DFT results

crystal, symmetry, functional, result
Zr2SeS2, Cc, "r2SCAN, from the optical spectrum", free-carrier plasma energy 3.69 eV
Nd2TiO2Se3, C2221, r2SCANh, mean atomic volume 21 Å³/atom
potassium plumbate, "Cmc21, no. 36", HSE, theoretical energy band gap 2.8 eV
AlBNa2S4, "C2/c, no. 15", a symmetry test for piezoelectricity, "absolute value of the piezoelectric charge constant d_33 along the c axis 0.0 pC/N; highest piezoelectric coupling k² for thickness-longitudinal vibration 0.0 %; maximum longitudinal piezoelectric coefficient d_33 0.0 pC/N; maximum longitudinal piezoelectric constant e_33 0.00 C/m²; highest e31,f of a substrate-clamped film 0.00 C/m²; g_33,max 0 mV m/N"